Computed values

When triclinic CuMn₂CrO₆ [P1] is calculated with r2SCAN+U, the ΔH_f is -1.79 eV per atom.
We ran r2SCAN+U on monoclinic Ba₂CuMn₂F₁₄ [C2/c] and found that its ΔE to next VB (same spin) is 0.00 eV and its separation of the valence-band edges of the two spin channels is 0.63 eV.
When trigonal CaLaMg₂Sn₂ [P3̄m1] is calculated with DFT (r2SCAN), the magnitude of C_Q(La) is 13.5 MHz, the position of the highest-frequency peak in the lanthanum NQR spectrum is 2.89 MHz, the principal EFG component V_zz at the Mg site is 1.70 ×10²¹ V/m², the EFG asymmetry parameter η at the Mg site is 0.00, the magnitude of C_Q(Mg) is 8.16 MHz and the position of the highest-frequency peak in the magnesium NQR spectrum is 2.45 MHz.
When tetragonal AgCu₂TaS₄ [P4̄2m] is calculated with DFT (r2SCAN), the principal EFG component V_zz at the Ta site is 12.5 ×10²¹ V/m², the EFG asymmetry parameter η at the Ta site is 0.00, the magnitude of C_Q(Ta) is 958 MHz, the position of the highest-frequency peak in the tantalum NQR spectrum is 205 MHz, the principal EFG component V_zz at the S site is -3.90 ×10²¹ V/m² and the EFG asymmetry parameter η at the S site is 0.16.
When Ba2TaVO6 [I4/mmm] is calculated with r2SCAN+U, the m_h* (ab plane) is 7.4 m0 and the m_h* (∥ c) is 7.7 m0.
We ran r2SCAN+rVV10 on tetragonal Cs₃Pb₂I₂Br₅ [I4/mmm] and found that its volume per atom is 43.6 Å^3/atom.
When CsGeF5 [Imma] is calculated with DFT (r2SCAN), the DOS effective mass m_d* of the conduction band is 0.69 m0, the CB effective density of states at 300 K is 1.4e+19 cm^-3, the ΔE to next CB is 2.40 eV, the hole mass is 9.3 m0, the hole density-of-states effective mass is 12 m0 and the effective density of states in the valence band at 300 K is 1e+21 cm^-3.
We ran DFT (r2SCAN) on SrCaCoN2 [C2/m] and found that its C11 is 76.5 GPa, its C12 is 56.4 GPa, its C13 is 10.4 GPa, its C22 is 162 GPa, its C23 is 44.4 GPa and its C33 is 153 GPa.
When tetragonal MgVRh [P4/nmm] is calculated with DFT (r2SCAN), the spectral position of the reflectivity minimum is 480 nm and the reflectivity at the dip is 55 %.
When Cs2TiI6 [Fm-3m] is calculated with r2SCAN+rVV10 shifted to the HSE06 gap, the 589 nm absorption coefficient due to k-conserving transitions is 4.6 per μm and the photovoltaic efficiency limit of a 0.5 μm film from direct optical transitions is 22.2 %.
We ran DFT (r2SCAN) on tetragonal SrMg₆Ga₂ [P4/mmm] and found that its shortest Ga–Ga bond length is 2.52 angstrom, its shortest Mg–Ga bond length is 2.79 angstrom, its shortest Mg–Mg bond length is 3.19 angstrom and its shortest Sr–Ga bond length is 3.46 angstrom.
When monoclinic Mg₄NiO₅ [C2/m] is calculated with r2SCAN+U shifted to the HSE06 gap, the zero-frequency electronic refractive index is 1.76, the electronic dielectric constant is 3.11, the index of refraction at 589 nm is 1.78, the long-wavelength birefringence is 0.002, the optical birefringence at 589 nm is 0.002 and the constringence is 53.